First-principles data

Rb2TeO4 (C2/m) by r²SCAN shifted to the HSE06 gap → direct absorption edge (α = 1 μm⁻¹) 5.01 eV, calculated absorption onset relative to the band gap 0.41 eV, direct absorption edge (α = 10 μm⁻¹) 5.41 eV, direct absorption coefficient at 589 nm 0.00 per μm, limiting efficiency of a 0.5-micrometre-thick solar cell based on the direct absorption spectrum 0.0 %
C12H12Cl2N2O4S (P-1) by r²SCAN+rVV10 shifted to the HSE06 gap → direct absorption edge (α = 1 μm⁻¹) 4.47 eV, calculated absorption onset relative to the band gap 0.09 eV, direct absorption edge (α = 10 μm⁻¹) 4.51 eV, direct absorption coefficient at 589 nm 0.00 per μm, limiting efficiency of a 0.5-micrometre-thick solar cell based on the direct absorption spectrum 0.0 %